DFT results

Within r²SCAN+U, a neutral oxygen-site vacancy (V_O) in NiHf(BO3)2 in Pnn2 is found to have a change in total cell magnetization due to one vacancy of 0.00 μB. Within r2SCAN, a neutral oxygen-site vacancy (V_O) in Ba2IrO4 in I4/mmm is found to have a change in total cell magnetization due to one vacancy of 2.16 μB.